Calculated properties

| Compound | Case | Method | Remark | Result |
|---|---|---|---|---|
| hydroxylated (001)-oriented monoclinic HfO2 surface with 7.6 × 10¹⁴ bridging OH/cm² | band of the bend of OH bonded to two Hf (the lower in wavenumber of 2 such; 3 modes per cell) at the reacting site before the step O-H* + O-MoO2Cl* → (O)2MoO2* + HCl (earlier: MoO2Cl2 binds at O-H and loses Cl as HCl), lateral cell size 1.1 nm² | r2SCAN+rVV10 | such values missed their lab check in r2SCAN+rVV10 | harmonic wavenumber (intensity-weighted mean) 771 cm-1; harmonic wavenumber with D in place of H 582 cm-1 |
| otherwise H-covered Si(110) | band of the bend of SiH bonded to three Si (4 modes per cell) at the reacting site after the step SiH3CH3(g) → SiH3* + CH3* (at two bonded surface atoms (bare Si and bare Si)), 1.3 nm² cell | r2SCAN+rVV10 | the product may have lower forms | harmonic wavenumber (intensity-weighted mean) 628 cm-1; harmonic wavenumber with D in place of H 474 cm-1 |
| bare (110)-oriented Mo | band of the Ti-Cl stretch of Cl bonded to Mo and Ti (one mode per cell) at the reacting site after the step TiCl3* → TiCl2* + Cl* (earlier: TiCl4 dissociates at its bond to Cl), lateral cell size 1.1 nm² | DFT-PBEsol | such values missed their lab check in r2SCAN+rVV10; the product may have lower forms | harmonic wavenumber 361 cm-1 |
| amorphous SiO2 surface model (OH coverage = 4.1 nm⁻²) | loss peak (mostly the O-H stretch of hydrogen-bonded OH bonded to Si) in the infrared difference spectrum (after less before, reacting groups only, field normal to the surface, 20 cm-1 line width) of the step O-H* + SiMe3(OEt) → O-SiMe2(OEt)* + CH4, lateral cell size 1.5 nm² | r2SCAN+rVV10 | such values missed their lab check in r2SCAN+rVV10; one small patch, and a learned potential made the glass; the product may have lower forms | harmonic wavenumber 3604 cm-1 |
| amorphous InGaZnO4 surface model (OH coverage = 6.9 nm⁻²) | band of the Si-H stretch of SiH2 bonded to two O (the higher in wavenumber of 2 such; one mode per cell) at the reacting site after the step O-H* + O-SiH3* → (O)2SiH2* + H2 (earlier: SiH3(NiPr2) binds at O-H and loses NiPr2 as HNiPr2), lateral cell size 1.2 nm² | rev-vdW-DF2 | such values missed their lab check in r2SCAN+rVV10; one small patch, and a learned potential made the glass; the product may have lower forms | harmonic wavenumber 2147 cm-1 |
| β-Si3N4(0001) with 6.0 NH2/nm² and 6.0 NH/nm² | band of the antisymmetric Si-N stretch of NH bonded to two Si (one mode per cell) at the reacting site after the step N-H* + HfBr4 → N-HfBr3* + HBr, lateral cell size 1.5 nm² | rev-vdW-DF2 | such values missed their lab check in r2SCAN+rVV10; the product may have lower forms | harmonic wavenumber 947 cm-1 |